Compound & Space group & Functional & Result \\
\hline
Cs2Ce2Se5 & Cmce & r²SCAN+rVV10 & theoretical smallest valence-to-conduction band separation at the same k-point 0.52 eV \\
Cu2MoO4(SeO3) & P21/c & r²SCAN+rVV10 & elastic constant C44 44.3 GPa; elastic constant C55 27.8 GPa; elastic constant C66 16.0 GPa; elastic constant C15 -7.4 GPa; elastic constant C25 -6.1 GPa; elastic constant C35 -33.4 GPa \\